Computed values

1. Cu(111) (clean surface), ordered monolayer of the phosphonic acid C4H11O3P (R-PO(OH)2 → RPO3H* + ½ H2, R = butyl), 3.64 molecules per nm², 1 per cell: optB88-vdW on rev-vdW-DF2 geometries (remark: not checked against measurements) grafting energy per molecule from the vapour onto the ungrafted surface (favourable when negative) -1.79 eV
2. bare TiN(100), ordered monolayer of the phosphonic acid C18H39O3P (R-PO(OH)2 → RPO3* + H2, R = octadecyl), 4.48 molecules per nm², 2 per cell: BEEF-vdW on rev-vdW-DF2 geometries (remark: not checked against measurements; includes a rearrangement of the surface) grafting energy per molecule from the vapour onto the ungrafted surface (favourable when negative) -3.43 eV
3. adsorbate-free monoclinic HfO2(001) surface, ordered monolayer of the carboxylic acid C19H38O2 (R-COOH → RCOO* + H*, R = octadecyl, H* on a surface anion), 2.53 molecules per nm², 2 per cell: BEEF-vdW on rev-vdW-DF2 geometries (remark: not checked against measurements; includes a rearrangement of the surface) grafting energy per molecule from the vapour onto the ungrafted surface (favourable when negative) -3.16 eV
4. bare α-Al2O3(0001) slab, ordered monolayer of the phosphonic acid C6H6F9O3P (R-PO(OH)2 → RPO3H* + H*, R = 1H,1H,2H,2H-perfluorohexyl, H* on a surface anion), 2.56 molecules per nm², 1 per cell: r2SCAN+rVV10 on rev-vdW-DF2 geometries (remark: not checked against measurements; protons moved, so the layer isn't quite the equation's product; includes a rearrangement of the surface) grafting energy per molecule from the vapour onto the ungrafted surface (favourable when negative) -5.09 eV
5. bare Co(0001), ordered monolayer of the sulfonic acid C12H26O3S (R-SO3H → RSO3* + ½ H2, R = dodecyl), 3.81 molecules per nm², 1 per cell: rev-vdW-DF2 (remark: not checked against measurements) grafting energy per molecule from the vapour onto the ungrafted surface (favourable when negative) -2.14 eV, ΔE_rxn per unit area (vs uncoated surface + gas, negative if exothermic) -8.1 eV/nm², work function of the bare surface 5.22 eV
6. Mo(110) (clean surface), ordered monolayer of the phosphonic acid C11H23O3P (R-PO(OH)2 → RPO3H* + ½ H2, R = undec-10-enyl), 4.09 molecules per nm², 2 per cell: optB88-vdW on rev-vdW-DF2 geometries (remark: not checked against measurements) grafting energy per molecule from the vapour onto the ungrafted surface (favourable when negative) -4.00 eV
7. TiO2(101) (anatase, clean surface), ordered monolayer of the sulfonic acid C8H18O3S (R-SO3H → RSO3* + H*, R = octyl, H* on a surface anion), 3.45 molecules per nm², 2 per cell: r2SCAN+rVV10 on rev-vdW-DF2 geometries (remark: not checked against measurements) grafting energy per molecule from the vapour onto the ungrafted surface (favourable when negative) -2.57 eV
8. Au(111) (clean surface), ordered monolayer of the thiol C8H18S (R-SH → RS* + ½ H2, R = octyl), 5.49 molecules per nm², 2 per cell: optB88-vdW on rev-vdW-DF2 geometries (remark: not checked against measurements; without the metal adatoms that real thiolates bind; without the herringbone reconstruction) grafting energy per molecule from the vapour onto the ungrafted surface (favourable when negative) -1.25 eV
9. W(110) (clean surface), ordered monolayer of the carboxylic acid C9H18O2 (R-COOH → RCOO* + ½ H2, R = octyl), 4.04 molecules per nm², 2 per cell: rev-vdW-DF2 (remark: not checked against measurements; a carboxylate has bent over, and binds through its carbon too) grafting energy per molecule from the vapour onto the ungrafted surface (favourable when negative) -2.72 eV, ΔE_rxn per unit area (vs uncoated surface + gas, negative if exothermic) -11.0 eV/nm²
10. pristine (111) face of Cu2O, ordered monolayer of the phosphonic acid C11H25O4P (R-PO(OH)2 → RPO3H* + H*, R = 11-hydroxyundecyl, H* on a surface anion), 3.23 molecules per nm², 1 per cell: r2SCAN+rVV10 on rev-vdW-DF2 geometries (remark: not checked against measurements; a non-stoichiometric surface may be more stable; includes a rearrangement of the surface) grafting energy per molecule from the vapour onto the ungrafted surface (favourable when negative) -3.18 eV
11. Ru(0001) (clean surface), ordered monolayer of the phosphonic acid C12H11O3P (R-PO(OH)2 → RPO3H* + ½ H2, R = biphenyl-4-yl), 4.54 molecules per nm², 2 per cell: r2SCAN+rVV10 on rev-vdW-DF2 geometries (remark: not checked against measurements) grafting energy per molecule from the vapour onto the ungrafted surface (favourable when negative) -2.99 eV, work function of the bare surface 5.16 eV
12. bare monoclinic ZrO2(-111), ordered monolayer of the thiol C2H6S (R-SH → RS* + H*, R = ethyl, H* on a surface anion), 4.51 molecules per nm², 2 per cell: optB88-vdW on rev-vdW-DF2 geometries (remark: not checked against measurements; protons moved, so the layer isn't quite the equation's product) grafting energy per molecule from the vapour onto the ungrafted surface (favourable when negative) -1.31 eV
13. bare Ta(110), ordered monolayer of the thiol C2H6S (R-SH → RS* + ½ H2, R = ethyl), 5.21 molecules per nm², 2 per cell: optB88-vdW on rev-vdW-DF2 geometries (remark: not checked against measurements) grafting energy per molecule from the vapour onto the ungrafted surface (favourable when negative) -2.72 eV
14. bare monoclinic WO3(001), ordered monolayer of the carboxylic acid C5H10O2 (R-COOH → RCOO* + H*, R = butyl, H* on a surface anion), 3.69 molecules per nm², 2 per cell: rev-vdW-DF2 (remark: not checked against measurements; protons moved, so the layer isn't quite the equation's product) grafting energy per molecule from the vapour onto the ungrafted surface (favourable when negative) -1.50 eV, ΔE_rxn per unit area (vs uncoated surface + gas, negative if exothermic) -5.5 eV/nm²
15. Si(111):H (1 H per topmost Si), ordered monolayer of the alkene C14H25F3 (Si-H* + R-CH=CH2 → Si-CH2CH2R*, R = 12,12,12-trifluorododecyl), 3.13 molecules per nm², 2 per cell: rev-vdW-DF2 (remark: not checked against measurements) grafting energy per molecule from the vapour onto the ungrafted surface (favourable when negative) -2.31 eV, ΔE_rxn per unit area (vs uncoated surface + gas, negative if exothermic) -7.2 eV/nm²
16. bare rutile SnO2(110), ordered monolayer of the thiol C12H26S (R-SH → RS* + H*, R = dodecyl, H* on a surface anion), 4.66 molecules per nm², 2 per cell: r2SCAN+rVV10 on rev-vdW-DF2 geometries (remark: not checked against measurements; sensitive to the slab's thickness; the slab's gap closes, so charge may pass between its sides) grafting energy per molecule from the vapour onto the ungrafted surface (favourable when negative) -2.33 eV
17. α-cristobalite SiO2(101) slab with a single-silanol surface coverage of 4.9 per nm², ordered monolayer of the silanetriol C12H25F3O3Si (O-H* + R-Si(OH)3 → O-Si(OH)2R* + H2O, R = 12,12,12-trifluorododecyl), 2.45 molecules per nm², 1 per cell: rev-vdW-DF2 (remark: not checked against measurements; the silanes aren't cross-linked) grafting energy per molecule from the vapour onto the ungrafted surface (favourable when negative) -1.63 eV, ΔE_rxn per unit area (vs uncoated surface + gas, negative if exothermic) -4.0 eV/nm²